Computed values

## 0.50 ML O/Mo(110) in the (2×1) phase (3-fold hollow sites), reaction Ru(dmbd)(CO)3 → C9H9O3Ru* + H* (by C-H scission, on the surface's metal atoms; Ru(dmbd)(CO)3 = tricarbonyl(2,3-dimethylbutadiene)ruthenium), surface cell area 1.12 nm², p = 10 Pa
transition-state theory on optB88-vdW//r²SCAN+rVV10 results
remark: r2SCAN+rVV10 missed its lab check on sticking probabilities; includes a rearrangement of the surface; with estimated vibrations
Arrhenius parameter E_a for the rate constant from the adsorbed state at 250 °C: 1.79 eV
log k (base 10, k in s⁻¹) for the surface reaction from the adsorbed state at 250 °C: -4.0

## the aqueous cleavage of the Ge-Si bond of GeH2(OH)-SiH3 (a cluster model of SiGe) by OH⁻, 3 further explicit waters, etchant at 1 mol/L, associative path
ωB97M-V/SMD//B3LYP-D4 results
remark: this method missed its lab check
ΔG of the product complex vs. separated reactants (25 °C): -5.6 kJ/mol

## a-Si₃N₄ surface bearing 4.3 NH₂ groups and 4.3 NH groups per nm², reaction N-H* + PCl3 → N-PCl2* + HCl, surface cell area 1.16 nm², p = 10 Pa
transition-state theory on ωB97M-V//r²SCAN+rVV10 results
remark: r2SCAN+rVV10 missed its lab check on sticking probabilities; its edge-sharing tetrahedra may be unusually reactive; one patch of a glass that a learned potential made; the adsorbed by-product has given its proton to another atom; the adsorbed molecule has a nearly broken bond; the slab has a lower form
log10 of the net rate per site in s⁻¹ at 150 °C, for this reaction in the absence of competing ones: 3.4
log10 of the net rate per site in s⁻¹ at 250 °C, for this reaction in the absence of competing ones: 2.7
log10 of the net rate per site in s⁻¹ at 350 °C, for this reaction in the absence of competing ones: 2.2
log10 of the net rate per site in s⁻¹ at 450 °C, for this reaction in the absence of competing ones: 1.9

## an extra In atom in amorphous TiN, relaxed from the largest voids, mean over sites
DFT-r2SCAN results
remark: a learned potential made the glass
Bader charge of In at the transition state of the easiest hop: 0.04 e
V_B(In) at the TS of the lowest-E_a hop: 21.6 Å³
μ(In) at the saddle point, lowest-barrier hop: 0.0 μB
shortest interatomic distance to In at the saddle point of the minimum-barrier jump: 2.28 Å

## gas-phase dissociative ionization e⁻ + BH2(iPr) → BH(iPr) + H⁺ + 2 e⁻
r²SCAN-D4//ωB97X-D3(BJ) results
remark: not checked against measurements
thermodynamic energy threshold E_thr at 0 K: 17.84 eV

## the gas-phase ligand exchange Ir(C2H4)2Cp + AlH3 → IrH(C2H4)2 + AlH2Cp
ωB97X-D3(BJ) results
interatomic distance R(Ir-H) of the newly created bond in the first product: 1.53 Å
MBO of the newly formed Ir–H bond in product 1: 1.01
Hirshfeld partial charge on the Ir atom of the first product: 0.20 e
new Al–C bond length in the second product: 2.23 Å
Mayer bond order of the second product's new aluminum–carbon bond: 1.88
Hirshfeld (stockholder) charge on the second product's Al atom: 0.40 e

## ZB InAs, Mn dopant on an In site (MnIn)
DFT-HSE06 results
d_min(Mn–As), q = 0: 2.53 Å
distance of the Mn atom from the lattice site, charge 0: 0.06 Å
d_min(Mn–As), q = -1: 2.55 Å
distance of the Mn atom from the lattice site, charge -1: 0.07 Å

## amorphous SiO₂ with 4.1 OH per 100 Å² of surface, reaction O-H* + Mo(PhEt)2 → O-Mo(PhEt)(PhEt·H)* (Mo(PhEt)2 = bis(ethylbenzene)molybdenum) at a full inhibitor layer of acetic acid (bound by AcOH + OH* → C2H3O2* + H2O; 3.4 per nm²), surface cell area 1.45 nm², p = 10 Pa
transition-state theory on rev-vdW-DF2//r²SCAN+rVV10 results
remark: not checked against measurements; a spectator ligand has slipped on or left its metal; one patch of a glass that a learned potential made; the product can fall back, so it assumes a further step that takes 1 s; the slab has a lower form; with estimated vibrations
log10 of the net rate per site in s⁻¹ at 150 °C, for this reaction in the absence of competing ones: -34.1
log10 of the net rate per site in s⁻¹ at 250 °C, for this reaction in the absence of competing ones: -30.6
log10 of the net rate per site in s⁻¹ at 350 °C, for this reaction in the absence of competing ones: -28.2

## clean Ru(0001), surface Ru atom (bonded to 9 Ru, and to Al of the adsorbate; level with the adsorbate-free surface's top heavy atom; one of 3 alike) beside reacted AlMe3 (split into CH3Al (on Ru) and 2 × CH3 (on Ru)), adsorption density 0.99 nm⁻²
r²SCAN ΔSCF on r²SCAN+rVV10 geometries results
remark: its lab check passed, but had no case like this; other products may be lower
Ru 3d5/2 core-electron binding energy (CEBE) from E_F on a scale anchored to one measured line: 279.60 eV
XPS chemical shift of Ru 3d5/2 from the substrate component: -0.39 eV
Ru 3d5/2 CLS in the initial-state approximation, relative to the substrate peak: -0.36 eV
Ru 3d5/2 final-state shift vs. the substrate line: -0.03 eV

## a-Al₂O₃ functionalized with OH at 7.2 groups/nm², Al atom (bonded to H and 2 C, and to O of the surface) of intact adsorbed AlHMe2, adsorption density 0.90 nm⁻²
HSE06 ΔSCF on r²SCAN+rVV10 geometries results
remark: not checked against measurements; one small patch, and a learned potential made the glass; the surface is metastable, as it has a lower form; a bond of the surface opens
core-level Al 2p3/2 binding-energy shift (relative to Al bonded to H and 2 C in gaseous AlHMe2): -2.13 eV

## hydrogen-covered GaP(001)-(2×2) surface, reaction As4(g) → As4* (adsorption of a growth species), one H on each dimer, 1.18 nm² cell
r²SCAN+rVV10 results
remark: its k-points omit Γ, so the gap may be too wide
highest occupied level of the slab (before adsorption, relative to vacuum): -5.05 eV
lowest unoccupied level of the slab (before adsorption, relative to vacuum): -3.16 eV
highest occupied level of the slab (with the molecule adsorbed, relative to vacuum): -4.93 eV
lowest unoccupied level of the slab (with the molecule adsorbed, relative to vacuum): -3.06 eV

## a-In–Ga–Zn–O with cation ratio In:Ga:Zn = 2:1:1, O atom (bonded to 4 In; 2.73 Å from the defect) at an O vacancy (charge 0; the missing O was bonded to 3 In and 1 Zn; nearest metals Zn at 1.8 Å, In at 1.9 Å, In at 2.1 Å, In at 2.2 Å and In at 3.6 Å)
DFT-r2SCAN results
remark: not checked against measurements; a learned potential made the glass; includes a lasting rearrangement of the glass; with the core hole its sign may differ
O 1s BE shift (initial state only) vs. mean O BE of the defect-free film: 0.01 eV
O 1s BE shift (initial state only, same atom, defective minus pristine): 0.14 eV

## diamond-cubic Ge in Fd-3m, I substitutional (IGe)
r²SCAN with HSE06 band edges results
remark: an unsure finite-size correction; a charge may not be stable; such peaks were too low in GaN; this method missed its lab check on levels
luminescence band maximum for radiative capture of an electron by the defect with charge +2: 0.49 eV

## CH on Co/Si-terminated CoSi(100) with 16.2 preadsorbed Si atoms per nm², cell cross-section 1.17 nm^2
optB88-vdW//rev-vdW-DF2 results
remark: the same calculation in rev-vdW-DF2 missed its lab check on clean surfaces; the surface itself rearranges; the layer rearranges into a lower form than its reference; the layer is metastable
energy of formation from CH₄(g) and H₂(g): -0.04 eV
adsorption energy difference from the bare surface (positive if weaker): -1.30 eV

## the gas-phase dissociative ionization e⁻ + HfHCl2 → HfHCl⁺ + Cl + 2 e⁻
B2GP-PLYP-D3(BJ)//ωB97X-D3(BJ) results
remark: not checked against measurements
thermodynamic energy threshold E_thr at 0 K: 12.57 eV

## amorphous indium gallium zinc oxide (In:Ga:Zn = 4:2:3 in atomic ratio) with interstitial oxygen, at a site where it rests at charge 0 as a peroxide ion, with O bonded to Ga at 1.96 Å, In at 2.19 Å, and O bonded to In at 2.09 Å, Zn at 2.19 Å, In at 2.64 Å
HISS results
remark: a learned potential made the glass; not checked against measurements, and a related check on crystals missed; a single hole may be bound too weakly; one site in one model; includes a lasting rearrangement of the glass
correlation energy U including structural relaxation: -0.45 eV

## zinc-blende GaSb in F-43m, Zn dopant on a Ga site (ZnGa), μ_i = μ_i(pure element) for every species
rev-vdW-DF2 with HSE06 band edges results
remark: an unsure finite-size correction; not checked against measurements
E_form (E_F at midgap): 0.10 eV
lowest-formation-energy charge state at midgap: -1 e

## the gas-phase ligand exchange HfF4 + Al(C2H5)3 → Hf(C2H5)F3 + Al(C2H5)2F
CCSD(T)//ωB97X-D3(BJ) results
remark: not checked against measurements
molar reaction enthalpy Δ_rH at T = 298 K: 9.2 kJ/mol

## silver indium selenide (AgInSe₂) in R-3m, r2SCAN lattice parameters and atomic positions
DFT-r2SCAN results
remark: it has a gap, or nearly one, in some functional, so may be no metal; the lattice has imaginary phonons at 295 K in one or more functionals
(ρ₀λ)_a, constant mean free path: 130 ×10⁻¹⁶ Ω m²
resistivity–mean free path product for transport along c, constant-λ approximation: 88.6 ×10⁻¹⁶ Ω m²
product of bulk resistivity and electron mean free path ρ_0λ (constant λ, conductivity averaged over directions): 113 ×10⁻¹⁶ Ω m²

## W in Im-3m, Ru on W's site
DFT-r2SCAN results
Bader charge on Ru: -0.75 e
Ru magnetic moment: 0.0 μB
defect relaxation volume: -1.9 Å³
d_min(Ru-W): 2.75 Å

## the reaction O3* → O2* + O* on Ir(111)
harmonic transition-state theory on optB88-vdW//rev-vdW-DF2 results
remark: the same calculation in rev-vdW-DF2 missed its lab check on barriers; it probably has a faster way to split; no saddle, as the path falls straight to the products
log10 of the rate constant of the forward reaction in s⁻¹ at 200 °C: 12.8
log10 of the rate constant of the forward reaction in s⁻¹ at 300 °C: 12.8
log10 of the rate constant of the forward reaction in s⁻¹ at 400 °C: 12.7
log10 of the reverse rate coefficient in s⁻¹ per surface site at 300 °C, for unit coverages of the reacting species: -5.8
common logarithm of the reaction probability per molecule striking the surface from the gas at 300 °C: 0.0

## monoclinic (P21/c) ZrO2 with La on 12.5% of the cation sites and Nb on 12.5% of the cation sites, stress-free, one quasi-random Zr24La4Nb4O64 cell
DFT-r2SCAN results
remark: not checked against measurements; the monoclinic phase is strongly distorted
average ion-clamped dielectric constant ε_∞: 4.94

## the gas-phase dissociative ionization e⁻ + c-C4H7F → C4H6F⁺ (SMILES F[C]1CCC1) + H + 2 e⁻, parent molecule: fluorocyclobutane
PBE0-D3(BJ)//ωB97X-D3(BJ) results
thermodynamic energy threshold E_thr at 0 K: 11.13 eV

## Co(CO)₄(g) + 2 SiH₄(g) → CoSi₂(s) + 4 CO(g) + 4 H₂(g)
ωB97M(2) with measured sublimation enthalpies and rev-vdW-DF2's formation energy of the solid results
remark: the same calculation in ωB97M-V missed its lab check
heat of reaction at 298 K (ΔH): 1.18 eV

## hydroxylated ZrO₂(-111) in the monoclinic phase, with 4.5 bridging OH/nm², reaction O-H* + SiMe3(NMe2) → O-SiMe3* + HNMe2 (SiMe3(NMe2) = (dimethylamino)trimethylsilane), surface cell area 1.33 nm², p = 10 Pa
transition-state theory on HSE06-D3(BJ)//r²SCAN+rVV10 results
remark: r2SCAN+rVV10 missed its lab check on sticking probabilities; includes a rearrangement of the surface
log10 of the net rate per site in s⁻¹ at 150 °C, for this reaction in the absence of competing ones: 0.0
log10 of the net rate per site in s⁻¹ at 250 °C, for this reaction in the absence of competing ones: -0.4
log10 of the net rate per site in s⁻¹ at 350 °C, for this reaction in the absence of competing ones: -0.8
log10 of the net rate per site in s⁻¹ at 450 °C, for this reaction in the absence of competing ones: -1.1

## GaN in P63mc, inversion domain boundary of the type IDB* on (10-10)
HSE06 on r²SCAN geometries results
remark: not checked against measurements
fault energy per unit area: 308 mJ/m²

## spinel CuRh₂S₄ in Fd-3m, r2SCAN lattice parameters and atomic positions
HSE06 + Boltzmann transport with a constant relaxation time results
remark: the same calculation in r2SCAN missed its lab check on Hall coefficients for a constant mean free path; the mean Hall coefficient's sign depends on the scattering that is assumed
ordinary R_H at 295 K (low-field limit, negative if electron-like): -1.85 ×10⁻¹⁰ m³/C

## layer of Me-amd* on Co(0001), 1.33 nm² cell, Me-amd: N,N'-dimethylacetamidinate
RPBE//rev-vdW-DF2 results
remark: not checked against measurements
Ē_f per adsorbate (θ = 0.8 nm⁻², zero of energy: CH₄(g), NH₃(g), H₂(g)): 5.39 eV
Ē_f per adsorbate (θ = 1.5 nm⁻², zero of energy: CH₄(g), NH₃(g), H₂(g)): 5.55 eV
Ē_f per adsorbate (θ = 2.3 nm⁻², zero of energy: CH₄(g), NH₃(g), H₂(g)): 5.69 eV
Ē_f per adsorbate (θ = 3.0 nm⁻², zero of energy: CH₄(g), NH₃(g), H₂(g)): 5.71 eV
Ē_f per adsorbate (θ = 3.8 nm⁻², zero of energy: CH₄(g), NH₃(g), H₂(g)): 6.22 eV

## otherwise H-covered Si(110), band of the bend of SiH bonded to three Si (4 modes per cell) at the reacting site after the step SiH2Cl2(g) → SiH2Cl* + Cl* (at two bonded surface atoms (bare Si and bare Si)), 1.3 nm² cell
rev-vdW-DF2 results
remark: not checked against measurements; the product may have lower forms
out-of-plane IR intensity per cell: 2.5 km/mol

## gas-phase reaction Sc2Cl6 → 2 ScCl3
ωB97M(2)//PBE0-D3(BJ) results
remark: not checked against measurements
298 K dissociation enthalpy: 207.8 kJ/mol

## substitutional F on the O site in amorphous Ga-Zn-O (Ga:Zn = 1:1), original O-site coordination: 1 Ga + 3 Zn at 1.89, 1.94, 1.97 and 2.05 Å, respectively
DFT-HSE06 results
remark: a learned potential made the glass; not checked against measurements; one site in one model; includes a lasting rearrangement of the glass
(-/+) transition level below the conduction band: 0.11 eV

## Pt₂Al₃ intermetallic in P-3m1, native Pt interstitial (Ptᵢ)
RPBE + defect scattering theory results
remark: not checked against measurements; spin-orbit coupling would change it
orientationally averaged specific residual resistivity (dilute limit): 15.6 μΩ cm per at.%